Computed values

CaNi4Zn8 (I4/mmm)
functional: r²SCAN
interband ε2 (3 eV): 16
interband ε2 (5 eV): 4.9

Y2Ag3SnSe6 (C2/m)
functional: r²SCAN
interband ε2 (3 eV): 7.9
interband ε2 (5 eV): 12

V12RuGe3 (Pmmm)
functional: r²SCAN
interband ε2 (0.5 eV): 125
interband ε2 (0.75 eV): 72
interband ε2 (1 eV): 57
interband ε2 (1.25 eV): 53
interband ε2 (1.5 eV): 46
interband ε2 (2 eV): 29

MnCoAlSi (Pmmm)
functional: r²SCAN
interband ε2 (0.5 eV): 18
interband ε2 (0.75 eV): 14
interband ε2 (1 eV): 16
interband ε2 (1.25 eV): 18
interband ε2 (1.5 eV): 17
interband ε2 (2 eV): 15

NdCo2B2 (P2_1/c)
functional: r²SCAN
interband ε2 (3 eV): 10
interband ε2 (5 eV): 8.4

HfGa2Al (I-4m2)
functional: r²SCAN
interband ε2 (0.5 eV): 19
interband ε2 (0.75 eV): 13
interband ε2 (1 eV): 13
interband ε2 (1.25 eV): 11
interband ε2 (1.5 eV): 15
interband ε2 (2 eV): 18

Pd9BiSb2 (P4/mmm)
functional: r²SCAN
interband ε2 (3 eV): 11
interband ε2 (5 eV): 7.2

Nb4C2BiS (P-6m2)
functional: r²SCAN
interband ε2 (0.5 eV): 58
interband ε2 (0.75 eV): 58
interband ε2 (1 eV): 59
interband ε2 (1.25 eV): 40
interband ε2 (1.5 eV): 38
interband ε2 (2 eV): 20

MgMn4GaC2 (P-6m2)
functional: r²SCAN
interband ε2 (0.5 eV): 34
interband ε2 (0.75 eV): 77
interband ε2 (1 eV): 36
interband ε2 (1.25 eV): 27
interband ε2 (1.5 eV): 25
interband ε2 (2 eV): 19

Gd2Zn17 (R-3m)
functional: r²SCAN
interband ε2 (0.5 eV): 89
interband ε2 (0.75 eV): 64
interband ε2 (1 eV): 44
interband ε2 (1.25 eV): 33
interband ε2 (1.5 eV): 34
interband ε2 (2 eV): 28

TiNb2 (I4/mmm)
functional: r²SCAN
interband ε2 (3 eV): 16
interband ε2 (5 eV): 15

Pt15Zn4Sb (P4/mmm)
functional: r²SCAN
interband ε2 (0.5 eV): 80
interband ε2 (0.75 eV): 51
interband ε2 (1 eV): 41
interband ε2 (1.25 eV): 37
interband ε2 (1.5 eV): 38
interband ε2 (2 eV): 31